Calculated properties

At the harmonic transition-state theory on rev-vdW-DF2 level, the reaction IrO(Cp)* → Ir(Cp)* + O* on Ir(111) (remark: this method missed its lab check on barriers; the barrier may be far too high, as the path may not begin at the reactant's lowest pose) shows a log10 of the forward rate coefficient in s⁻¹ at 200 °C of 7.4, a log10 of the forward rate coefficient in s⁻¹ at 300 °C of 8.6, a log10 of the forward rate coefficient in s⁻¹ at 400 °C of 9.5 and a log10 of the reverse rate constant in s⁻¹ at 300 °C, per site at unit coverages of 5.9. According to harmonic transition-state theory on rev-vdW-DF2, the reaction MoO(acac)2(OH)* → MoO2(acac)2* + H* on Mo(110) (acac: acetylacetonate) (remark: this method missed its lab check on barriers; the program warned about an electronic state) has a log10 of the forward rate coefficient in s⁻¹ at 200 °C of 1.2, a log10 of the forward rate coefficient in s⁻¹ at 300 °C of 3.3 and a log10 of the forward rate coefficient in s⁻¹ at 400 °C of 4.8. At the harmonic transition-state theory on RPBE//rev-vdW-DF2 level, the bond-breaking step that turns adsorbed CH3NH into adsorbed CH3N plus hydrogen adatom on Al/Ni-terminated NiAl(110) shows a log10 of the forward rate coefficient in s⁻¹ at 200 °C of 5.7, a log10 of the forward rate coefficient in s⁻¹ at 300 °C of 7.0, a log10 of the forward rate coefficient in s⁻¹ at 400 °C of 8.0 and a log10 of the reverse rate constant in s⁻¹ at 300 °C, per site at unit coverages of 4.6. According to harmonic transition-state theory on RPBE//rev-vdW-DF2, the reaction TiHF* → TiF* + H* on N/Ti-terminated TiN(100) has a log10 of the forward rate coefficient in s⁻¹ at 200 °C of -3.5, a log10 of the forward rate coefficient in s⁻¹ at 300 °C of -0.6, a log10 of the forward rate coefficient in s⁻¹ at 400 °C of 1.4 and a log10 of the reverse rate constant in s⁻¹ at 300 °C, per site at unit coverages of 7.8.